Calculated properties

When the strontium zinc nitride SrZn2N2 (No. 10) is calculated with PBEsol, the a is 4.037 angstrom, the lattice parameter b is 3.372 angstrom, the cell length c is 5.561 angstrom, the density is 5.642 g/cm^3, the mean nearest-neighbor separation is 2.082 angstrom and the β (conventional cell) is 106.7 °.
When PdAu4 (C2/m) is calculated with PET-OMat-S (machine-learned potential), the lowest zone-center optical phonon frequency (negative if imaginary) is 67.73 cm⁻¹.